{"compound": "Te6As3P5", "space_group": "#6", "method": "r²SCAN+D3(BJ)", "remark": "doubtful: it includes the strain energy of another functional's geometry", "ΔH_mix relative to Te3As4 (R-3m) and Te3P4 (R-3m) [meV per atom]": -4.259}
{"compound": "Te6AsP7", "space_group": "#6", "method": "r²SCAN+D3(BJ)", "remark": "doubtful: it includes the strain energy of another functional's geometry", "ΔH_mix relative to Te3As4 (R-3m) and Te3P4 (R-3m) [meV per atom]": -11.92}